* CoPtGeSi (space group Pmn2_1, no. 31): SevenNet-0 (machine-learned potential) B0 147 GPa